Computed values

HSE06 run on Ba2CaRuSe6 [C2/m] finished: net spin moment = 0.00 μ_B/atom
PBEsol run on Cd2P4SiSn(100) slab [I-4], thickness t = 11.5 Å finished: E_vac − E_VBM = 5.05 eV
rSCAN run on SrCaGe [P4/nmm], Y substituting for Ca, 1 in 8 (remark: doubtful: the moment doesn't fit the electron count, so bands are partly filled on this k-mesh) finished: theoretical largest energy gap near the Fermi level = 0.412 eV, theoretical E_gap (HOMO-LUMO) = 0.000 eV
r2SCAN+D3(BJ) run on 1T-PtSe2, Pt-site vanadium, 1 of 9 replaced finished: lattice parameter a = 3.722 Å, unit-cell edge length c = 5.236 Å, average distance from the dopant site to its 6 nearest neighbors = 2.526 Å, ΔV_atom/V_atom = -0.900 %
r2SCAN+D3(BJ) run on Se5TeTi3 [P31m] finished: electronic DOS in a window of about ±0.4 eV centered on the Fermi energy = 0.347 states/eV per atom
r2SCAN run on Pt3RuY4 [P4/mmm] finished: lattice parameter a = 3.445 Å, unit-cell edge length c = 13.95 Å
PET-MAD-S 1.6 (machine-learned potential) run on RuSc2Zn2 [I4/mmm] (remark: doubtful: it relaxed to a cell whose proportions differ from the given one's by over 8%) finished: E_form = -0.51 eV per atom
vdW-DF run on Ca3ZnN [Pm-3m], As substituting for N, 1 in 8 finished: electronic DOS in a window of about ±0.4 eV centered on the Fermi energy = 0.683 states/eV per atom